{"formula": "Ca₃Rh₂Bi₃", "sg": "Cmcm", "xc": "r2SCAN", "compression modulus [GPa]": 62}
{"formula": "zinc-blende BePo", "sg": "F-43m", "xc": "r2SCAN", "compression modulus [GPa]": 51}